Computed values

HSE06 on r²SCAN geometries run on amorphous InGaZnO4 (cooled at 270 K/ps), Ga atom (bonded to 4 O; 3.14 Å from the defect) at interstitial H (charge -1; as H on metal; nearest metals In at 1.8 Å, In at 2.8 Å, Zn at 3.1 Å, Ga at 3.1 Å and Zn at 3.3 Å) (remark: such values missed their lab check; a learned potential made the glass; usually not the lowest form at this charge) finished: quadrupole interaction constant C_Q of the ⁷¹Ga nucleus = -15.8 MHz